r2SCAN on r2SCAN+rVV10 geometries run on pristine bixbyite-type In2O3(111), reacted MoO2Cl2 (split into ClMoO2 (on In and O) and Cl (on In)), coverage 0.56 per nm² (remark: other products may be lower) finished: shift of the vacuum level by the adsorbate (relative to the adsorbate-free surface) = 0.12 eV
PBE0-D3(BJ)//ωB97X-D3(BJ) run on the gas-phase dissociative electron attachment e⁻ + Ir(acac)(C4H6) → Ir(C4H6) + acac⁻, acac: acetylacetonato, ligand: butadiene (remark: not checked against measurements) finished: thermochemical threshold energy at 0 K = 2.44 eV
rev-vdW-DF2 run on CCHCHC adsorbed on Rh(211) finished: net Bader charge on the adsorbate = -0.65 e, work function change on adsorption (one adsorbate per 1.07 nm²) = -0.37 eV, highest harmonic wavenumber of the adsorbate = 3040 cm-1
RPBE on r2SCAN+rVV10 geometries run on one Cr atom on a perfect, vacancy-free 1T-SnS2 ML sheet (freestanding) (remark: not checked against measurements; assumes that the spin changes freely) finished: barrier to pass through the sheet from where it lands = 2.39 eV
HSE run on InGaZnO4 (P2/m), fluorine at an interstitial site next to hydrogen at an interstitial site, Ga and Zn ordered in rows, charge +1, spin 1/2, about C1 symmetry, nucleus: In with 6 O at 2.15 to 2.26 Å, 3.16 Å from the atom with the most spin (remark: a lower, rearranged state exists; the isotropic part lacks core polarization) finished: isotropic ¹¹⁵In hyperfine coupling a = -11.9 MHz, axial ¹¹⁵In hyperfine coupling b (A∥ = a + 2b) = -0.20 MHz
transition-state theory on r2SCAN+rVV10 run on amorphous SiO2 with 4.1 OH per nm², (2,4-dimethylpentadienyl)(ethylcyclopentadienyl)ruthenium adsorbed on a full inhibitor layer of bis(dimethylamino)dimethylsilane (bound by SiMe2(NMe2)2 + H* → SiC4H12N* + C2H7N; 2.1 per nm²), less one molecule per cell,, 1.45 nm² cell (remark: not checked against measurements; one patch of a glass that a learned potential made; the reference layer relaxed to a lower form; the slab has a lower form; with estimated vibrations) finished: Arrhenius activation energy of molecular desorption (250 °C) = 0.76 eV, log10 of the prefactor of molecular desorption in s⁻¹ (250 °C) = 18.9, log10 of the rate constant of molecular desorption in s⁻¹ (150 °C) = 9.8, log10 of the rate constant of molecular desorption in s⁻¹ (250 °C) = 11.6, log10 of the rate constant of molecular desorption in s⁻¹ (350 °C) = 12.7
RPBE//PBE0-D3(BJ) run on gas-phase reaction cyclo[CH(CH3)CH2CH2CH2CH2] → cyclo[C(CH3)CH2CH2CH2CH] + H2 (remark: not checked against measurements) finished: reaction enthalpy at 298 K = 79.3 kJ/mol
HSE06 on r2SCAN geometries run on AlAs (F-43m), coherent twin boundary on (111), a rotation twin, under 2% tensile biaxial strain in the plane finished: step in an electron's potential energy across the fault (going towards the cation face) = 0.035 eV
transition-state theory on HSE06-D3(BJ)//r2SCAN+rVV10 run on 2×1-reconstructed Si(100) with both atoms of each dimer terminated by one H apiece, SiH3Cl adsorbed, 1.18 nm² cell, gas at 10 Pa (remark: not checked against measurements) finished: log10 of the equilibrium fractional coverage by the intact molecule, ignoring reactions (250 °C) = -8.2
ωB97X-D3(BJ) run on gaseous La(OH)2⁺, singlet, cation of: dihydroxolanthanum finished: La-O distance (center to ligand) = 2.089 Å, O-La-O angle = 112 degrees
a collision-limit estimate on ωB97M(2)//PBE0-D3(BJ) with Lindemann falloff run on gas-phase reaction MoO2Cl → MoOCl + O (remark: not checked against measurements) finished: log10 of an upper bound on the rate constant in s⁻¹ (300 °C, in 100 Pa of N2) = -42.5
r2SCAN+rVV10//rev-vdW-DF2 run on the reaction NH2N* → NHN* + H* on Ru(10-11) (remark: the same calculation in rev-vdW-DF2 missed its lab check) finished: activation barrier from the adsorbed reactant = 0.74 eV
RPBE on rescaled rev-vdW-DF2 geometries run on Hf in place of one Rh atom 0.8 Å below the Si-terminated MnP-type RhSi(011) surface, axes b < a < c (remark: the same calculation in rev-vdW-DF2 missed its lab check on pure metals; metastable, as a structure with a displaced host atom lies lower) finished: substitution energy (Hf taken from solid Hf, Rh returned to solid Rh) = 1.49 eV, segregation energy (from the like site 3.3 Å deep, negative if this site is favored) = 0.34 eV
r²SCAN run on anatase TiO2 (I4_1/amd), lanthanum incorporated on the titanium sublattice (remark: the spin is unsure) finished: unpaired electrons (charge +3) = 2, unpaired electrons (charge -1) = 0.0, local moment on the La atom (charge +3, in its PAW sphere) = -0.01 μB
ωB97M-V//PBE0-D3(BJ) in PySCF run on gas-phase reaction MoHCp(CO)3 → MoH(CO)3 + Cp (remark: not checked against measurements) finished: reaction enthalpy at 298 K = 499.0 kJ/mol
r2SCAN+rVV10 run on Re(0001) with 5.7 Cl/nm² on the terrace, etch step *ReCl3 + *Cl → ReCl4(g) (the Re is an adatom, and takes Cl from the terrace), 1.05 nm² cell finished: Re-Cl distance at the transition state (a bond that the reaction forms) = 2.67 Å, Re-Cl distance at the transition state (a bond that the reaction breaks, shortest of 3) = 2.49 Å, Re-Cl distance at the transition state (a bond that the reaction breaks, longest of 3) = 2.86 Å, lower bound on the transition state's imaginary frequency = 99 cm-1